First-principles data

With detailed balance with unit sticking on RPBE//rev-vdW-DF2, we obtain for atomic Zn on W(110) (remark: the same calculation in rev-vdW-DF2 missed its lab check on binding energies) a log10 of the desorption rate constant in s⁻¹ at 200 °C of 2.0, a log10 of the desorption rate constant in s⁻¹ at 300 °C of 4.0 and a log10 of the desorption rate constant in s⁻¹ at 400 °C of 5.5.